Calculated properties

Calculations on C2F3N in No. 36 (under 3 GPa) with r2SCAN (remark: doubtful) yield a directionally averaged hole effective mass (harmonic mean) of 7.662 mₑ.

Calculations on C9H5F3MoO3 in P1 (at 8 GPa) with LDA (remark: doubtful) yield a directionally averaged hole effective mass (harmonic mean) of 4.579 mₑ.

With PBEsol, we obtain for hafnium disulphide in No. 137 a directionally averaged hole effective mass (harmonic mean) of 0.349 mₑ.

With HSE06, we obtain for Zn4P6N12S in No. 217 (-1.5% [111] uniaxial strain) (remark: doubtful) a directionally averaged hole effective mass (harmonic mean) of 1.906 mₑ.

With LDA, we obtain for C12H36Cl12O6S6Tc3 in No. 2 (remark: doubtful) a directionally averaged hole effective mass (harmonic mean) of 6.438 mₑ.

Calculations on NaHgF3 in No. 161 with LDA (remark: doubtful: it relaxed to a cell whose proportions differ from the given one's by over 8%) yield a directionally averaged hole effective mass (harmonic mean) of 4.544 mₑ, a single-crystal elastic constant C11 of 102.0 GPa, a single-crystal elastic constant C12 of 68.92 GPa, a single-crystal elastic constant C13 of 41.62 GPa and a single-crystal elastic constant C33 of 48.39 GPa.

Calculations on selenium monosulfide in No. 1 with r2SCAN+D3(BJ) (remark: doubtful: it relaxed to a cell whose proportions differ from the given one's by over 8%) yield a directionally averaged hole effective mass (harmonic mean) of 0.566 mₑ.

With r2SCAN+D3(BJ), we obtain for C6H8O4 in No. 1 (under 1 GPa) a directionally averaged hole effective mass (harmonic mean) of 4.316 mₑ.

With PBEsol, we obtain for Y2SnTe4 in No. 2 (P-1 ordering) a directionally averaged hole effective mass (harmonic mean) of 0.432 mₑ and an energy relative to the ordered C2/m structure of -2.600 meV atom⁻¹.

With EV93, we obtain for Sr2Y2O2S3 in C2/m (remark: doubtful) a directionally averaged hole effective mass (harmonic mean) of 0.887 mₑ.

Calculations on C14H16Cl2N2O6 in No. 2 (under 8 GPa) with rVV10 (remark: doubtful) yield a directionally averaged hole effective mass (harmonic mean) of 2.885 mₑ.

Calculations on silicon dioxide in No. 14 (-2.25% equibiaxial strain in (100), other strain components zero) with TASK yield a directionally averaged hole effective mass (harmonic mean) of 3.041 mₑ.